tetragonal SiU3
functional: HSE06
density of states within about 0.2 eV of the Fermi level: 1.023 states/eV per atom

C14H4Se12 (P-1, triclinic), on the lattice of C14H4S12
functional: HSE06+D3(BJ)
computed smallest direct gap: 1.497 eV

HfN2W3 (P4mm, tetragonal)
functional: GGA-PBEsol
density of states within about 0.2 eV of the Fermi level: 0.324 states/eV per atom
shear modulus (Hill average): 167.5 GPa
Young's modulus (Hill average): 428.6 GPa
elastic constant C11: 532.3 GPa
elastic constant C12: 246.5 GPa
elastic constant C13: 197.8 GPa

PtS4Sn (P2/c, monoclinic)
functional: HSE06
computed band gap: 1.91 eV

CuAlS2 (P63/mmc)
functional: HSE06
computed smallest direct gap: 2.730 eV
experiment: CuAlS2 (chalcopyrite, I-42d): band gap = 3.49 eV

C6H18Cr2N12 (R-3, rhombohedral), -1.6% uniaxial strain along [1-100]
functional: r²SCAN0
magnetic moment: 0.16 μB/atom

PtS8Ti3 (R-3m, rhombohedral)
functional: r²SCAN+D3(BJ)
volume: 19.5 Å³/atom

InN4Sr8 (R-3m, rhombohedral)
functional: BLYP
formation energy: -0.78 eV/atom

Al2BaGa2O7 (P63/m, hexagonal)
functional: HSE06
computed smallest direct gap: 5.811 eV
hole mass (harmonic mean over directions): 2.186 m_e

Tl2SnCl6 (Fm-3m)
functional: r²SCAN
remark: doubtful
hole mass (harmonic mean over directions): 1.583 m_e

ClFH8P2 (F-43m, cubic)
functional: WC
remark: without LO-TO splitting
highest zone-center phonon: 2244 cm-1

BaH3Ra2Sc3Si3 (R3, rhombohedral)
functional: r²SCAN
formation energy: -0.51 eV/atom

Al3Ga2NP4 (R3m, rhombohedral)
functional: GGA-PBEsol
remark: doubtful: the gap is so narrow that the bands may be inverted
electron effective mass: 0.13 m_e

As2AuPt (P-3m1, trigonal)
functional: MS2
formation energy: -0.10 eV/atom

PtAgCuAl5 (P3m1)
functional: SCAN
remark: doubtful: it includes the strain energy of another functional's geometry
formation energy: -0.47 eV/atom

BCuTi (R3m, rhombohedral)
functional: r²SCAN-L
formation energy: -0.43 eV/atom